First-principles data

## aminated m-HfO2(001) with 3.8 bridging NH2/nm² and 3.8 bridging OH/nm², surface Hf atom (bonded to 5 O and N, and to P of the adsorbate; 1.3 Å below the adsorbate-free surface's top heavy atom) beside intact adsorbed PH3, θ = 0.95 nm⁻²
r²SCAN on r²SCAN+rVV10 geometries results
remark: the surface is metastable, as it has a lower form
Bader effective charge of hafnium in the ground state: 2.57 e
QTAIM charge of Hf in the presence of the core hole, including the hole's charge: 2.68 e

## 3C-SiC (F-43m), Cu on Si's site, 3C polytype, charge -2, spin 1/2, about C1 symmetry, nucleus: Cu with 4 C at 2.01 to 2.04 Å, part of the defect and with the most spin
r²SCAN on HSE06 geometries results
remark: transition-metal guests' couplings missed their lab check; the orbital term is left out, and may be large
⁶³Cu anisotropic hyperfine constant b (A∥ = a + 2b): -77.5 MHz

## activated complex of the bimolecular gas-phase abstraction in which Ta(CH3)3Cl2 and CH3 react to form Ta(CH3)3Cl and CH3Cl, S = 1/2 pathway
ωB97X-D3(BJ) results
magnitude of the imaginary vibrational frequency: 656 cm^-1
Ta–C bond length (additional bond between the reactants): 3.89 angstrom
Mayer bond order (MBO) of the additional Ta–C bond linking the reactants: 0.17
overall charge on the first reactant's atoms by Hirshfeld (stockholder) partitioning: -0.07 e
spin density summed over the first reactant's atoms: 0.57

## OH-terminated a-InGaZnO4, reconstructed, then dosed with HCl at 3.4 nm⁻², recoil ejection of Cl from the surface, outermost Cl atom with 1 Cl-Zn bond to the surface, 5.656 eV recoil along the outward surface normal, 1.16 nm² cell, 0 K, single trajectory
r²SCAN molecular dynamics results
remark: the fragment may still share charge with the slab where its flight was stopped; a learned potential made the glass
net potential-energy increase ΔEp after 10.3 fs: 0.46 eV
net potential-energy increase ΔEp after 19.3 fs: 1.15 eV
net potential-energy increase ΔEp after 29.8 fs: 1.89 eV
net potential-energy increase ΔEp after 41.8 fs: 2.54 eV
net potential-energy increase ΔEp after 56.8 fs: 3.12 eV
net potential-energy increase ΔEp after 71.8 fs: 3.52 eV